Computed values

compound & space group & system & method & remark & result & lab value \\
\hline
TaRu3Ge2 & - & (101) film, about 11 Å thick (on the ordered crystal's own axes) & DFT-PBEsol & - & electronic density of states near the Fermi level (within about 0.2 eV) 0.548 states/eV per atom & - \\
MoNb2W & P4/mmm, #123 & Nb_W⁰ defect, 32-site supercell, all Δμ = 0 relative to the elemental phases & r2SCAN+SOC & - & E_form 0.0 eV & - \\
AuBi2Sn & Pmmn, #59 & (1 0 0)-oriented surface, thickness t = 7.8 Å & DFT (r2SCAN) & doubtful & electronic density of states near the Fermi level (within about 0.2 eV) 0.543 states/eV per atom & - \\
Al3IrRu2Sc3 & P-62m, #189 & - & DFT (r2SCAN) & - & electronic density of states near the Fermi level (within about 0.2 eV) 0.667 states/eV per atom & - \\
Pt4Rh3Ru2 & C2/m, #12 & (1 0 0)-oriented surface, thickness t = 10.9 Å & r2SCAN+SOC & - & electronic density of states near the Fermi level (within about 0.2 eV) 1.395 states/eV per atom & - \\
HfSe5TeVZr & P1, #1 & - & HSE06+D3(BJ) & - & theoretical VBM–CBM gap 0.0 eV & - \\
Sn2SrTe3 & Pmc2_1, #26 & Ar_i⁰ defect, 24-site supercell, all Δμ = 0 relative to the elemental phases & SevenNet-0 (machine-learned potential) & - & E_form 0.7 eV & - \\
GePd2Sc2 & C2/c, #15 & (1 1 0)-oriented surface, thickness t = 9.5 Å & DFT (r2SCAN) & - & E_vac − EF 3.0 eV & - \\
Cd2SeTe & P4/nmm, #129 & - & sX-LDA & - & theoretical VBM–CBM gap 0.0 eV & - \\
CrSbSe3 & Pnma, #62 & - & PBEsol+DMFT & - & maximum PM-phase persistent d-shell moment 3.242 μ_B; max. d-shell μ_inst 3.443 μ_B & - \\
α-O2Pb & - & - & hybrid DFT (HSE06) & - & theoretical widest gap in the density of states around EF 0.392 eV; theoretical ε(lowest unoccupied) − ε(highest occupied) 0.392 eV & O2Pb (β, P42/mnm): optical gap = 1.7 eV \\
Bi2O6PbSn & R3, #146 & - & DFT-PBEsol & - & average electron effective mass 1.62 m_e & - \\
GeSeTe & C2/m & sheet, 1 layer & rVV10 & - & electronic density of states near the Fermi level (within about 0.2 eV) 0.362 states/eV per atom & - \\
La8Pd5Pt & I-4, #82 & - & DFT (r2SCAN) & - & electronic density of states near the Fermi level (within about 0.4 eV) 0.953 states/eV per atom & - \\
CsHSe & R3m, #160 & (11-20)-oriented surface, thickness t = 14.0 Å & DFT (LDA) & - & valence band maximum below the vacuum level 4.2 eV & - \\
MAX-phase InNZr2 & - & - & DFT (r2SCAN) & - & electronic density of states near the Fermi level (within about 0.4 eV) 0.388 states/eV per atom & - \\
Au2Pb & Fd-3m, #227 & - & DFT (r2SCAN) & - & lattice parameter along the a axis 8.045 Å & a = 7.911 Å (cubic Laves, 298 K, powder X-ray diffraction) \\
AlCo4Ni3 & P4/mmm, #123 & - & PBEsol+DMFT & - & maximum PM-phase persistent d-shell moment 0.810 μ_B; max. d-shell μ_inst 1.591 μ_B; quasi-particle mass in units of the bare band mass 2.216 & - \\
AgBaO6SbSr & I-4, #82 & - & hybrid DFT (HSE06) & - & volume 14 A^3/atom & - \\
Al2Ni2Sc & P4/nmm, #129 & Lu_Sc defect, substitution level 1/8 & r2SCAN+SOC & doubtful: it includes the strain energy of another functional's geometry & ΔE_sub -0.2 eV & - \\
Al3GaTe10 & Cm, #8 & - & rev-vdW-DF2 & - & volume 32 A^3/atom & - \\
Ge3Nb8Si3Ti2 & P1, #1 & H_i⁰ defect, 32-atom simulation cell & optB88-vdW & - & electronic density of states near the Fermi level (within about 0.4 eV) 0.633 states/eV per atom & - \\
SrPt3Si2 & P63/mmc & (10-10) surface, 10.9 Å film & DFT (r2SCAN) & - & electronic density of states near the Fermi level (within about 0.2 eV) 0.488 states/eV per atom & - \\
AlBeInSe4 & I-4, #82 & - & evGW0@PBEsol & - & theoretical widest gap in the density of states around EF 2.700 eV; theoretical ε(lowest unoccupied) − ε(highest occupied) 2.700 eV & - \\